We ran r²SCAN-D4//ωB97X-D3(BJ) on the gas-phase abstraction reaction of Si(CH<sub>3</sub>)<sub>4</sub> with OH to give Si(CH<sub>2</sub>)(CH<sub>3</sub>)<sub>3</sub> and H<sub>2</sub>O and found that its ΔH<sub>rxn</sub> at 298 K is -72.6 kJ mol⁻¹.
When the gas-phase reaction SiMe(NMe2)3 + HF → SiF(NMe2)3 + CH4 is calculated with CCSD(T)//PBE0-D3(BJ), the enthalpy of reaction at 298 K is -166.1 kJ mol⁻¹.
When the gas-phase reaction Si(nPr)(OMe)3 + HF → SiF(OMe)3 + C3H8 is calculated with ωB97M(2)//PBE0-D3(BJ), the enthalpy of reaction at 298 K is -150.4 kJ mol⁻¹.
When the gas-phase reaction WF6 + Si(OCH3)(OSiH3)3 → W(OSi(OSiH3)3)F5 + CH3F (second reactant: a molecular model of a methoxy group; surface modeled: silica) is calculated with PW6B95-D3(BJ)//ωB97X-D3(BJ) (remark: not checked against measurements), the ΔH<sub>rxn</sub> at 298 K is -26.9 kJ mol⁻¹.